Formula; Space group; Functional; Average volume per atom [Å3/atom]
VCu2Bi; No. 139; r2SCAN+rVV10; 17.4